* K₄SnSe₄ in P-43n: r2SCAN+rVV10 magnetic moment 0.00 μB/atom
* GaAl₂Sb₃ in Pmn2₁: r2SCAN+rVV10 magnetic moment 0.00 μB/atom
* Ni₄In₂RhRuO₁₂ in R3: r2SCANh magnetic moment 0.15 μB/atom
* RbScZr₂O₆ in P-31m: r2SCAN magnetic moment 0.00 μB/atom
* Cs₂₀Na₂Cu₈TiNb₈MoTe₄₀ in C2: r2SCAN+rVV10 magnetic moment 0.00 μB/atom
* Th₇ZrN₈H₈ in F-43m: r2SCAN magnetic moment 0.00 μB/atom
* Rh₃Sn in P6₃/mmc: r2SCAN magnetic moment 0.00 μB/atom
* Cu₂Be₃O₅ in I-4m2: r2SCAN+U magnetic moment 0.00 μB/atom
* NiCoO2 in R-3m: r2SCAN+U magnetic moment 0.25 μB/atom
* LiHg₂InS₄ in Pmn2₁: r2SCAN+rVV10 magnetic moment 0.00 μB/atom
* Li₂MgSiTe₂Se₂ in P1: r2SCAN+rVV10 magnetic moment 0.00 μB/atom
* Mg₃CdS₄ in Pm-3m: r2SCAN+rVV10 magnetic moment 0.00 μB/atom